Calculated properties

compound	symmetry	system	experiment	theory	result
orthorhombic Cd4SnTe5	Imm2	-	-	HSE06 hybrid DFT	computed smallest direct gap 1.826 eV
rhombohedral SrNiF6	R-3m	at a pressure of 12 GPa	-	M11	computed smallest direct gap 9.638 eV
tetragonal Cs2ZrBr5I	I4mm	(100)-plane biaxial strain: -1.6%	-	HSE06 hybrid DFT	computed smallest direct gap 3.325 eV
orthorhombic Ga5AlN6	Cmmm	(001)-plane biaxial strain: +1%	-	DFT-LDA	computed smallest direct gap 0.989 eV
monoclinic In3GaSe2S2	Cm	-	-	B1WC	computed smallest direct gap 2.246 eV
cubic CaBeGe	F-43m	-	-	GW (G0W0@r2SCAN)	computed smallest direct gap 2.109 eV
monoclinic Cs3NaAuI2Cl	Pm	-	-	DD-r2SCANH	computed smallest direct gap 5.316 eV
trigonal InAl2N3	P-3m1	at a pressure of 3 GPa	-	RS-DDH	computed smallest direct gap 4.321 eV
orthorhombic MgHgZnS3	Imm2	-	-	HSE06 hybrid DFT	computed smallest direct gap 2.284 eV
Sc3BiSeTe5	Cm	-	-	HISS	computed smallest direct gap 1.684 eV
Al4PAs3	P3m1	-	-	HSE06 hybrid DFT	computed smallest direct gap 2.580 eV
rhombohedral Mg2Hg3S4Se	R3m	-	-	HSE06 hybrid DFT	computed smallest direct gap 0.900 eV
BiAsSe3	R3m	-	-	HSE06+D3(BJ)	computed smallest direct gap 0.552 eV; hole mass (harmonic mean over directions) 0.264 m_e
HfSiO4	I41/amd	+1.5% shear strain between [110] and [001]	-	DFT-LDA	computed smallest direct gap 5.567 eV
ZnHfN2	P3m1	at 20 GPa	-	DFT (PBEsol)	computed smallest direct gap 2.893 eV
CuInTe2	I-42d	-1% uniaxial strain along [100]	unstrained CuInTe2 (chalcopyrite, I-42d): band gap = 0.95 eV (298 K)	HISS	computed smallest direct gap 1.454 eV; energy relative to the unstrained cell 0.373 meV/atom; uniaxial stress, positive in tension -0.391 GPa